DFT results

HCO adsorbed on Ru(0001) precovered with 5.9 CO per nm², 1.02 nm² cell / rev-vdW-DF2 (remark: an adsorbed state may be short-lived) / net Bader charge on the adsorbate -0.49 e / work function change on adsorption -0.01 eV / highest harmonic wavenumber of the adsorbate 2902 cm-1
single Ir atom adsorbed on Ir(111) with 3.9 preadsorbed N atoms per nm², 1.03 nm² surface supercell / rev-vdW-DF2 / net Bader charge on the adsorbate 0.34 e / work function change on adsorption -0.42 eV / highest harmonic wavenumber of the adsorbate 203 cm-1